{"formula": "AgInSnS4", "sg": "Imma", "xc": "HSE06 hybrid DFT", "calculated least direct gap [eV]": 1.58, "calculated band gap with spin-orbit coupling [eV]": 1.45}
{"formula": "ScTi4N4(0 0 1) surface", "sg": "I4/m", "xc": "r2SCAN meta-GGA", "work function [eV]": 2.76}
{"formula": "NaGaH4", "sg": "Cmcm", "xc": "r2SCAN meta-GGA", "net magnetic moment [μB/atom]": 0.00}
{"formula": "Mg3Ag(0001) surface", "sg": "P63/mmc", "xc": "r2SCAN meta-GGA", "work function [eV]": 4.06}
{"formula": "Al2SbP", "sg": "I-42d", "xc": "HSE06+D3", "highest vibration at Γ, without the longitudinal shift, in HSE06 [cm⁻¹]": 449, "share of the strongest infrared line in the strength of all, in HSE06 [%]": 38, "strength of the strongest infrared line in HSE06 [km/mol per formula unit]": 607, "strength per volume of all the infrared lines in HSE06 [km/mol per Å³]": 16.82, "frequency of the strongest infrared line in HSE06 [cm⁻¹]": 442}
{"formula": "Na2Ti6O13", "sg": "C2/m", "case": "(20-1) surface", "xc": "r2SCAN meta-GGA", "surface energy [J/m2]": 0.83}
{"formula": "2H-YCuO2", "sg": "P63/mmc", "xc": "r2SCAN meta-GGA", "least Grüneisen parameter of a zone-centre line above 50 cm⁻¹": -0.46, "highest zone-centre line's Grüneisen parameter": 1.13, "highest zone-centre line's slope with pressure [cm⁻¹ per GPa]": 6.67, "highest vibration at Γ, without the longitudinal shift [cm⁻¹]": 731, "slope with pressure of the highest Raman-active line [cm⁻¹ per GPa]": 6.13, "bulk modulus under hydrostatic pressure [GPa]": 124}
{"formula": "Ca3Cu4Si4", "sg": "Immm", "xc": "r2SCAN meta-GGA", "formation energy [eV/atom]": -0.36}